Computed values

CsIr2As2 [I4/mmm, no. 139]; r2SCAN; 5p orbital population per Cs atom (occupied states): 5.9; occupied Cs 5p band center relative to the Fermi level: -10.23 eV; 5d orbital population per Ir atom (occupied states): 7.9; occupied Ir 5d band center relative to the Fermi level: -3.67 eV; 4s orbital population per As atom (occupied states): 1.7; occupied As 4s band center relative to the Fermi level: -12.17 eV
Y2FePt4Ge3 [P-4m2, no. 115]; r2SCAN; 4s orbital population per Ge atom (occupied states): 1.4; occupied Ge 4s band center relative to the Fermi level: -9.66 eV; 4p orbital population per Ge atom (occupied states): 3.0; occupied Ge 4p band center relative to the Fermi level: -4.10 eV
Lu2MgS4 [Fd-3m]; r2SCAN; 5d orbital population per Lu atom (occupied states): 1.8; 4f orbital population per Lu atom (occupied states): 14; DOS-weighted average of E − E_VBM over occupied Lu 4f states: -3.56 eV; 3p orbital population per S atom (occupied states): 4.9; DOS-weighted average of E − E_VBM over occupied S 3p states: -1.87 eV
Ag3Zn4Ga2 [P3m1, no. 156]; r2SCAN; 4p orbital population per Ga atom (occupied states): 2.4; occupied Ga 4p band center relative to the Fermi level: -4.07 eV
LaTaON2 [P1]; r2SCAN; 5d orbital population per La atom (occupied states): 1.2; DOS-weighted average of E − E_VBM over occupied La 5d states: -2.98 eV; 4f orbital population per La atom (occupied states): 0.2; DOS-weighted average of E − E_VBM over occupied La 4f states: -1.90 eV; 5d orbital population per Ta atom (occupied states): 2.5; DOS-weighted average of E − E_VBM over occupied Ta 5d states: -3.62 eV
K2Pu3O8(TeO3)2 [P-1, no. 2]; r²SCAN+U; 3p orbital population per K atom (occupied states): 6.0; DOS-weighted average of E − E_VBM over occupied K 3p states: -11.81 eV; 6d orbital population per Pu atom (occupied states): 1.6; DOS-weighted average of E − E_VBM over occupied Pu 6d states: -3.77 eV; 5f orbital population per Pu atom (occupied states): 4.8; DOS-weighted average of E − E_VBM over occupied Pu 5f states: -2.13 eV
Cs4CaU3O12 [Im-3m, no. 229]; r2SCAN; 2p orbital population per O atom (occupied states): 4.7; DOS-weighted average of E − E_VBM over occupied O 2p states: -1.85 eV
MgIn2Ga6 [P6/mmm, no. 191]; r2SCAN; 5s orbital population per In atom (occupied states): 1.3; occupied In 5s band center relative to the Fermi level: -4.01 eV; 5p orbital population per In atom (occupied states): 1.4; occupied In 5p band center relative to the Fermi level: -4.10 eV; 4s orbital population per Ga atom (occupied states): 1.1; occupied Ga 4s band center relative to the Fermi level: -6.55 eV
K3NaTh2O6 [C2/c, no. 15]; r2SCAN; 2p orbital population per O atom (occupied states): 4.9; DOS-weighted average of E − E_VBM over occupied O 2p states: -1.10 eV
BaSr3Zn2 [P4mm, no. 99]; r2SCAN; 5p orbital population per Ba atom (occupied states): 6.0; occupied Ba 5p band center relative to the Fermi level: -14.29 eV; 3d orbital population per Zn atom (occupied states): 10; occupied Zn 3d band center relative to the Fermi level: -7.10 eV
Re4Xe3O10F14 [P-1, no. 2]; r²SCAN+rVV10; 5d orbital population per Re atom (occupied states): 3.7; DOS-weighted average of E − E_VBM over occupied Re 5d states: -5.75 eV; 5p orbital population per Xe atom (occupied states): 4.7; DOS-weighted average of E − E_VBM over occupied Xe 5p states: -2.89 eV; 2p orbital population per O atom (occupied states): 4.5; DOS-weighted average of E − E_VBM over occupied O 2p states: -3.00 eV
MnCrO4 [P21/c, no. 14]; r²SCAN+U; 3d orbital population per Mn atom (occupied states): 5.1; DOS-weighted average of E − E_VBM over occupied Mn 3d states: -2.44 eV; 3d orbital population per Cr atom (occupied states): 3.9; DOS-weighted average of E − E_VBM over occupied Cr 3d states: -4.77 eV; 2p orbital population per O atom (occupied states): 4.8; DOS-weighted average of E − E_VBM over occupied O 2p states: -3.55 eV